Calculated properties

[r2SCAN0] Bi2Ge3O9 (P63/m, hexagonal): calculated smallest direct gap = 5.485 eV
[HSE] SrPbMgH6 (P3m1, trigonal), on the lattice of BaSrMgH6: calculated smallest direct gap = 3.275 eV, shear modulus (Hill average) = 15.65 GPa, Young's modulus (Hill average) = 37.68 GPa, elastic constant C11 = 54.95 GPa, elastic constant C12 = 8.32 GPa, elastic constant C13 = 6.64 GPa
[evGW0@r2SCAN] GaAl3BP5 (R3m, rhombohedral), +1% biaxial strain in the (10-10) plane, other dimensions held: calculated smallest direct gap = 2.002 eV
[DD-r2SCANH] LaSH (P-6m2, hexagonal), at 6 GPa: calculated smallest direct gap = 3.563 eV
[r2SCAN+D3(BJ)] carbon disulfide (Cmce, orthorhombic), -2.4% biaxial strain in the (001) plane: calculated smallest direct gap = 3.311 eV
[r²SCAN] copper thiophosphate (I-42m, tetragonal): calculated smallest direct gap = 1.420 eV
[HSE] BaPbAl4S8 (P422), +1.5% biaxial strain in the (100) plane: calculated smallest direct gap = 4.098 eV, energy relative to the unstrained cell = 2.827 meV/atom, mean in-plane stress, positive in tension = 1.263 GPa
[PBEsol0] Cs4MgCdSn2 (C2/m, monoclinic): calculated smallest direct gap = 1.319 eV
[r²SCAN] HfWO5 (C2/m, monoclinic), -0.5% uniaxial strain along [001]: calculated smallest direct gap = 2.457 eV
[r²SCAN] Ba2SnTiO6 (Fm-3m, cubic), -4.5% uniaxial strain along [110]: calculated smallest direct gap = 3.404 eV
[GW (G0W0@PBEsol)] HfSnPt2S8 (P2/m, monoclinic): calculated smallest direct gap = 1.939 eV
[r2SCANh] YScGa2N4 (I-4m2, tetragonal): calculated smallest direct gap = 2.617 eV, median energy of the optical transitions = 6.734 eV
[PBE0-1/3] Ca2BiScS5 (Cmc21, orthorhombic), at 6 GPa: calculated smallest direct gap = 4.047 eV
[r²SCAN] InAlAs2 (P3m1), -1% biaxial strain in the (11-20) plane: calculated smallest direct gap = 1.146 eV
[HISS] UCdO4 (Cmmm, orthorhombic), +0.8% uniaxial strain along [001]: calculated smallest direct gap = 4.839 eV
[GGA-PBEsol] Cu2Sc2SiGeSe8 (C2, monoclinic): calculated smallest direct gap = 1.124 eV